DFT results

GaCdAsS (space group R3m), Ga monovacancy, in the growth that favours it most
functional: r²SCAN with HSE06 band edges
energy of formation for net charge +3 with the electron chemical potential at the VBM: 1.72 eV
energy of formation for net charge +2 with the electron chemical potential at the VBM: 2.53 eV
energy of formation for net charge +1 with the electron chemical potential at the VBM: 2.77 eV
energy of formation for net charge -1 with the electron chemical potential at the VBM: 4.18 eV
energy of formation for net charge -2 with the electron chemical potential at the VBM: 4.65 eV
energy of formation for net charge -3 with the electron chemical potential at the VBM: 5.91 eV

(010) BaTe2O6 surface (space group Cmcm), Ba termination above O and 4 O, from the bulk band edges
functional: r2SCAN
CBM depth below vacuum: 0.80 eV

Ba2Sn3O8 (space group C2/m), Sb on Sn's site, site 2a at 0 0 0, in the growth that favours it most
functional: r²SCAN with HSE06 band edges
remark: further charges may be stable
energy of formation for net charge +1 with the electron chemical potential at the VBM: -3.03 eV
energy of formation for net charge -1 with the electron chemical potential at the VBM: 5.07 eV

BAs, N_i diffusion, zinc-blende, singly positive
functional: RPA+ on HSE06's orbitals
remark: The program warned of gap_may_close; this method missed its lab check
migration barrier in all three dimensions: 1.63 eV

delafossite AlAgO2 (space group R-3m), C substitutional on O
functional: r²SCAN with HSE06 band edges
donor level (+1/0) above Ev: 0.92 eV
donor level (+1/0) below Ec: 1.88 eV
acceptor level (0/-1) above Ev: 2.32 eV
acceptor level (0/-1) below Ec: 0.48 eV

CaGe2P2 (space group R-3m)
functional: HSE06
theoretical band gap of the monolayer: 1.47 eV

Mn3BaO6 (space group C2/m)
functional: r2SCAN
average volume per atom: 11.5 A^3/atom

(110) CsOH·2H2O surface (space group Pca21), 2 H (out of OH2) termination above O2H2 (out of O2H4), half a layer of H, 2 H (out of O2H4), O (out of OH2) and OH
functional: r2SCAN
energy of occupied surface states above the valence band maximum: 0.38 eV
depth of empty surface states below the conduction band minimum: 0.26 eV
mean of the two principal surface stresses (tension positive): 0.3 N/m